Calculated properties

According to DD-r2SCAN, the Sn_Si defect in diamond cubic silicon (ground-state configuration in each charge state) has a diagonal component of the isotropic elastic dipole tensor, P11 = P22 = P33 (charge state 0, positive for lattice expansion) of 7.2 eV.